DFT results

* Sc₄MgPdAl₂ (R3̄m): DFT-r2SCAN abs(C_Q) for Pd 78.5 MHz, frequency of the uppermost Pd NQR line 23.5 MHz, zz component of the Al electric-field-gradient tensor in its principal axis system 0.13 ×10²¹ V/m², η_Q(Al) 0.00, abs(C_Q) for Al 0.448 MHz, frequency of the uppermost Al NQR line 0.134 MHz
* La2Cu4Al5 (Fmmm): DFT-r2SCAN zz component of the La electric-field-gradient tensor in its principal axis system 7.13 ×10²¹ V/m², η_Q(La) 0.64, abs(C_Q) for La 35.5 MHz, frequency of the uppermost La NQR line 7.28 MHz, zz component of the Cu electric-field-gradient tensor in its principal axis system -2.25 ×10²¹ V/m², η_Q(Cu) 0.82
* CaLa₃N (Pm3̄m): r2SCAN+rVV10 d_NN(La–N) 2.64 angstrom, d_NN(Ca–La) 3.73 angstrom
* NbMnRuSn (F4̄3m): DFT-r2SCAN ⟨V_Bader⟩(Nb) 14.8 Å³, ⟨V_Bader⟩(Mn) 12.6 Å³, ⟨V_Bader⟩(Ru) 19.0 Å³, ⟨V_Bader⟩(Sn) 18.3 Å³
* ZrCoPt2 (I4/mmm): DFT-r2SCAN J_s 0.33 T, spin polarization at E_F -10 %
* RbAuS (Cmcm): r2SCAN+rVV10 C44 15.3 GPa, C55 5.3 GPa, C66 4.3 GPa
* ScHf₃Pd₄ (Pm): DFT-r2SCAN (remark: metallic, and in good metals electrons carry most of the heat) B/G 4.65, longitudinal wave speed c_L 4.05 km s⁻¹, v_t 1.66 km s⁻¹, average acoustic velocity 1.87 km s⁻¹, Debye temperature T_D 211 K, κ_min 0.58 W/mK
* AgNiCoF6 (C2/c): r2SCAN+U net magnetization 0.00 Bohr magnetons per atom